First-principles data

compound & case & functional & remark & result \\
\hline
chd* → cyclo[CH$_{2}$CHCHCHCHCH]* + H* on Rh(111) with 9.9 F nm⁻² preadsorbed & 1.01 nm² cell, chd: 1,3-cyclohexadiene & harmonic transition-state theory on r²SCAN+rVV10//rev-vdW-DF2 & the same calculation in rev-vdW-DF2 missed its lab check on clean surfaces' barriers; the slab's lower magnetic state isn't used; may be too fast, as any rise to the separated fragments isn't counted & log10 of the forward rate constant in s⁻¹ at 200 °C 12.8; log10 of the forward rate constant in s⁻¹ at 300 °C 12.9; log10 of the forward rate constant in s⁻¹ at 400 °C 13.0 \\
dissociation of adsorbed CH$_{3}$CH$_{2}$I to adsorbed C$_{2}$H$_{5}$ and I on Ir(111) with 3.1 preadsorbed acetylacetonate ligands per nm² & 1.61 nm² cell, acac: acetylacetonate & harmonic transition-state theory on RPBE//rev-vdW-DF2 & the layer has a lower arrangement that the search missed; the layer rearranges into a higher form than its reference, and a lower one may exist; the search may have missed a lower arrangement of the layer; further bonds break past the saddle; the reactant is unbound in this method, so this means little & log10 of the forward rate constant in s⁻¹ at 200 °C -16.3; log10 of the forward rate constant in s⁻¹ at 300 °C -11.4; log10 of the forward rate constant in s⁻¹ at 400 °C -8.0 \\
reaction Ru(dmpd)2* → Ru(dmpd)* + dmpd* on Ru(0001) precovered with 1.3 dmpd per nm² & 1.59 nm² cell, dmpd: 2,4-dimethylpentadienyl & harmonic transition-state theory on r²SCAN+rVV10//rev-vdW-DF2 & the same calculation in rev-vdW-DF2 missed its lab check on clean surfaces' barriers; the saddle is mainly another motion than the bond's breaking; may be too fast, as any rise to the separated fragments isn't counted & log10 of the forward rate constant in s⁻¹ at 200 °C 2.0; log10 of the forward rate constant in s⁻¹ at 300 °C 3.9; log10 of the forward rate constant in s⁻¹ at 400 °C 5.3 \\
dissociation of adsorbed SiCl$_{4}$ into adsorbed SiCl$_{3}$ and Cl on the O-covered, Si-terminated Mo$_{3}$Si(110) surface (16.3 O nm⁻²) & surface cell area 1.35 nm² & harmonic transition-state theory on optB88-vdW//rev-vdW-DF2 & the same calculation in rev-vdW-DF2 missed its lab check on clean surfaces' barriers; the surface itself rearranges; the layer rearranges into a lower form than its reference; the barrier may be too high, as the path starts above the reactants' lowest state; counts from the reactant's rearranged layer; the top may be too high, as its layer is in a higher form than the reactant's; the search may have missed a lower arrangement of the layer; may include a further rebuilding of the surface; the barrier may be too low, as DFT didn't follow the whole path; a lower path may have been missed; may be too fast, as any rise to the separated fragments isn't counted & log10 of the forward rate constant in s⁻¹ at 200 °C -3.3; log10 of the forward rate constant in s⁻¹ at 300 °C -0.5; log10 of the forward rate constant in s⁻¹ at 400 °C 1.5 \\
reaction Al(C2H5)(acac)* → Al(acac)* + C2H5* on Al/Cu-terminated θ-CuAl2(101) & acac: acetylacetonate & harmonic transition-state theory on r²SCAN+rVV10//rev-vdW-DF2 & the same calculation in rev-vdW-DF2 missed its lab check on barriers & log10 of the forward rate constant in s⁻¹ at 200 °C 4.8; log10 of the forward rate constant in s⁻¹ at 300 °C 6.2; log10 of the forward rate constant in s⁻¹ at 400 °C 7.2; lg(k$_{rev}$/s⁻¹) at 300 °C, site-normalised, unit coverages 9.6 \\
reaction Al(EtCp)(CH3)2* → Al(CH3)2* + (EtCp)* on Al-terminated RuAl(100) & - & harmonic transition-state theory on optB88-vdW//rev-vdW-DF2 & the same calculation in rev-vdW-DF2 missed its lab check on barriers; an adsorbate's ring lies on the surface, and has nearly left its metal & log10 of the forward rate constant in s⁻¹ at 200 °C 7.9; log10 of the forward rate constant in s⁻¹ at 300 °C 8.7; log10 of the forward rate constant in s⁻¹ at 400 °C 9.2 \\
the reaction Mo(CH2CHCH2)Cp(CO)2* → Mo(CH2CHCH2)Cp(CO)* + CO* on Mo(110) precovered with 4.6 NH per nm² & 1.75 nm² cell & harmonic transition-state theory on RPBE//rev-vdW-DF2 & the barrier may be too high, as the path starts above the reactants' lowest state; may be too fast, as any rise to the separated fragments isn't counted & log10 of the forward rate constant in s⁻¹ at 200 °C 5.6; log10 of the forward rate constant in s⁻¹ at 300 °C 6.9; log10 of the forward rate constant in s⁻¹ at 400 °C 7.8; log10 of the reactive sticking probability at 300 °C, assuming no blocking by the layer 0.0 \\
reaction Sc(Me-amd)Cp2* → ScCp2* + Me-amd* on Al/Sc-terminated Al3Sc(111) precovered with 6.9 H per nm² & 2.03 nm² cell, Me-amd: N,N'-dimethylacetamidinate & harmonic transition-state theory on r²SCAN+rVV10//rev-vdW-DF2 & the same calculation in rev-vdW-DF2 missed its lab check on clean surfaces' barriers; the search may have missed a lower arrangement of the layer; only an estimate, as no saddle converged; may be too fast, as any rise to the separated fragments isn't counted; further bonds break past the saddle & log10 of the forward rate constant in s⁻¹ at 200 °C -2.4; log10 of the forward rate constant in s⁻¹ at 300 °C -0.1; log10 of the forward rate constant in s⁻¹ at 400 °C 1.5 \\
reaction Co(cyclo[CCHCHCHCH])(Cp)* → Co(Cp)* + cyclo[CCHCHCHCH]* on Al/Co-terminated CoAl(110) & - & harmonic transition-state theory on rev-vdW-DF2 & this method missed its lab check on barriers; an adsorbate's ring lies on the surface, and has nearly left its metal; the program warned about an electronic state & log10 of the forward rate constant in s⁻¹ at 200 °C 4.0; log10 of the forward rate constant in s⁻¹ at 300 °C 5.6; log10 of the forward rate constant in s⁻¹ at 400 °C 6.8 \\
CHNH* dissociation to CH* + NH* on NiAl(100)-Al & - & harmonic transition-state theory on r²SCAN+rVV10//rev-vdW-DF2 & the same calculation in rev-vdW-DF2 missed its lab check on barriers & log10 of the forward rate constant in s⁻¹ at 200 °C 1.8; log10 of the forward rate constant in s⁻¹ at 300 °C 3.9; log10 of the forward rate constant in s⁻¹ at 400 °C 5.4; lg(k$_{rev}$/s⁻¹) at 300 °C, site-normalised, unit coverages 1.9 \\
SiI* + H* → HI* + Si* on the mixed cobalt–silicon-terminated (110) surface of CoSi$_{2}$ & - & harmonic transition-state theory on RPBE//rev-vdW-DF2 & only an estimate, as no saddle converged & log10 of the forward reaction rate per site in s⁻¹ at unit coverages and 200 °C -3.0; log10 of the forward reaction rate per site in s⁻¹ at unit coverages and 300 °C -0.2; log10 of the forward reaction rate per site in s⁻¹ at unit coverages and 400 °C 1.9; lg(k$_{rev}$/s⁻¹) at 300 °C, site-normalised, unit coverages 10.9 \\
SiHCl$_{3}$(ads) → SiCl$_{3}$(ads) + H(ads) on Si-terminated PtSi(011), axes b < a < c, at an Pt precoverage of 17.7 nm⁻² & surface cell area 1.58 nm² & harmonic transition-state theory on optB88-vdW//rev-vdW-DF2 & the same calculation in rev-vdW-DF2 missed its lab check on clean surfaces' barriers; an adsorbed state may be short-lived; it may split as it lands; the saddle is mainly another motion than the bond's breaking; may be too fast, as any rise to the separated fragments isn't counted & log10 of the forward rate constant in s⁻¹ at 200 °C 11.8; log10 of the forward rate constant in s⁻¹ at 300 °C 11.8; log10 of the forward rate constant in s⁻¹ at 400 °C 11.9 \\
CH$_{3}$CH$_{2}$CH$_{2}$(a) → CH$_{3}$CHCH$_{2}$(a) + H(a) on Ti$_{5}$Si$_{3}$(0001)-Si/Ti & - & harmonic transition-state theory on optB88-vdW//rev-vdW-DF2 & the same calculation in rev-vdW-DF2 missed its lab check on barriers; the program warned about an electronic state & log10 of the forward rate constant in s⁻¹ at 200 °C 4.9; log10 of the forward rate constant in s⁻¹ at 300 °C 6.3; log10 of the forward rate constant in s⁻¹ at 400 °C 7.3; lg(k$_{rev}$/s⁻¹) at 300 °C, site-normalised, unit coverages -0.9 \\
bond scission in Ta(CH$_{3}$O)(NH$_{2}$)* to give Ta(CH$_{3}$O)* and NH$_{2}$* on the N-terminated ε-TaN(10-11) slab & - & harmonic transition-state theory on r²SCAN+rVV10//rev-vdW-DF2 & the same calculation in rev-vdW-DF2 missed its lab check on barriers & log10 of the forward rate constant in s⁻¹ at 200 °C 5.8; log10 of the forward rate constant in s⁻¹ at 300 °C 7.1; log10 of the forward rate constant in s⁻¹ at 400 °C 8.0; lg(k$_{rev}$/s⁻¹) at 300 °C, site-normalised, unit coverages 6.1 \\
MoF$_{6}$* dissociation to MoF$_{5}$* + F* over F-precovered (7.3 nm⁻²), Si-terminated tetragonal MoSi$_{2}$(112) & surface cell area 1.24 nm² & harmonic transition-state theory on RPBE//rev-vdW-DF2 & the surface itself rearranges; the layer rearranges into a higher form than its reference, and a lower one may exist; may include a further rebuilding of the surface; the saddle is mainly another motion than the bond's breaking; may be too fast, as any rise to the separated fragments isn't counted & log10 of the forward rate constant in s⁻¹ at 200 °C 5.5; log10 of the forward rate constant in s⁻¹ at 300 °C 6.7; log10 of the forward rate constant in s⁻¹ at 400 °C 7.6 \\
reaction AlH(acac)* → Al(acac)* + H* on Al/Cu-terminated η2-CuAl(001) (axes b < c < a) & acac: acetylacetonate & harmonic transition-state theory on RPBE//rev-vdW-DF2 & - & log10 of the forward rate constant in s⁻¹ at 200 °C 0.9; log10 of the forward rate constant in s⁻¹ at 300 °C 3.1; log10 of the forward rate constant in s⁻¹ at 400 °C 4.6; lg(k$_{rev}$/s⁻¹) at 300 °C, site-normalised, unit coverages 8.0 \\
the reaction Al(CH3)2BrCl* → Al(CH3)2Br* + Cl* on Al-terminated D023-ZrAl3(110) & - & harmonic transition-state theory on r²SCAN+rVV10//rev-vdW-DF2 & the same calculation in rev-vdW-DF2 missed its lab check on barriers & log10 of the forward rate constant in s⁻¹ at 200 °C 6.8; log10 of the forward rate constant in s⁻¹ at 300 °C 7.8; log10 of the forward rate constant in s⁻¹ at 400 °C 8.5; lg(k$_{rev}$/s⁻¹) at 300 °C, site-normalised, unit coverages 3.8 \\
CO$_{2}$* → CO* + O* on Si-terminated HfSi(210) (b < c < a) & - & harmonic transition-state theory on optB88-vdW//rev-vdW-DF2 & the same calculation in rev-vdW-DF2 missed its lab check on barriers & log10 of the forward rate constant in s⁻¹ at 200 °C 4.3; log10 of the forward rate constant in s⁻¹ at 300 °C 6.0; log10 of the forward rate constant in s⁻¹ at 400 °C 7.1; lg(k$_{rev}$/s⁻¹) at 300 °C, site-normalised, unit coverages -4.2; common logarithm of the reaction probability per molecule striking the surface from the gas at 300 °C 0.0 \\
reaction Si(CH3)3(OCH(CH2N(CH3)2)(CH3))* → Si(CH3)2(OCH(CH2N(CH3)2)(CH3))* + CH3* on Ni(111) & - & harmonic transition-state theory on RPBE//rev-vdW-DF2 & the reactant is unbound in this method, so this means little & log10 of the forward rate constant in s⁻¹ at 200 °C -11.7; log10 of the forward rate constant in s⁻¹ at 300 °C -7.6; log10 of the forward rate constant in s⁻¹ at 400 °C -4.8 \\
Ti(CH$_{3}$)Cl$_{3}$(ads) → Ti(CH$_{2}$)Cl$_{3}$(ads) + H(ads) on TiSi$_{2}$(111) (C54 phase, Si termination, Si precoverage 8.8 nm⁻²) & surface cell area 1.36 nm² & harmonic transition-state theory on optB88-vdW//rev-vdW-DF2 & the same calculation in rev-vdW-DF2 missed its lab check on clean surfaces' barriers; only an estimate, as no saddle converged; may be too fast, as any rise to the separated fragments isn't counted & log10 of the forward rate constant in s⁻¹ at 200 °C 2.6; log10 of the forward rate constant in s⁻¹ at 300 °C 4.1; log10 of the forward rate constant in s⁻¹ at 400 °C 5.3; common logarithm of the reaction probability per molecule striking the surface from the gas at 300 °C -7.6 \\
the reaction Al(CH3CH(CH2)CH3)(CH2CHCH2)* → Al(CH2CHCH2)* + CH3CH(CH2)CH3* on Al-terminated Ni2Al3(10-11) & - & harmonic transition-state theory on optB88-vdW//rev-vdW-DF2 & the same calculation in rev-vdW-DF2 missed its lab check on barriers & log10 of the forward rate constant in s⁻¹ at 200 °C 5.6; log10 of the forward rate constant in s⁻¹ at 300 °C 6.8; log10 of the forward rate constant in s⁻¹ at 400 °C 7.6; lg(k$_{rev}$/s⁻¹) at 300 °C, site-normalised, unit coverages 4.4 \\
W(CH3)Br4(ads) → WBr4(ads) + CH3(ads) on W(110) & - & harmonic transition-state theory on r²SCAN+rVV10//rev-vdW-DF2 & the same calculation in rev-vdW-DF2 missed its lab check on barriers; the saddle has no imaginary mode on a rigid slab; further bonds break past the saddle & log10 of the forward rate constant in s⁻¹ at 200 °C 12.5; log10 of the forward rate constant in s⁻¹ at 300 °C 12.4; log10 of the forward rate constant in s⁻¹ at 400 °C 12.4 \\
reaction ZrCp2Cl* → ZrCp2* + Cl* on Si-terminated ZrSi2(021) (axes c < a < b) & - & harmonic transition-state theory on RPBE//rev-vdW-DF2 & - & log10 of the forward rate constant in s⁻¹ at 200 °C 4.2; log10 of the forward rate constant in s⁻¹ at 300 °C 5.7; log10 of the forward rate constant in s⁻¹ at 400 °C 6.7; lg(k$_{rev}$/s⁻¹) at 300 °C, site-normalised, unit coverages 3.3 \\
surface reaction CH$_{2}$C(O)CHCHCHCH(ads) + O(ads) → CH$_{2}$C(O)CHCHCHC(ads) + OH(ads) on Pt(111) & - & harmonic transition-state theory on rev-vdW-DF2 & this method missed its lab check on barriers & log10 of the forward reaction rate per site in s⁻¹ at unit coverages and 200 °C -1.4; log10 of the forward reaction rate per site in s⁻¹ at unit coverages and 300 °C 1.1; log10 of the forward reaction rate per site in s⁻¹ at unit coverages and 400 °C 2.9; lg(k$_{rev}$/s⁻¹) at 300 °C, site-normalised, unit coverages 2.1 \\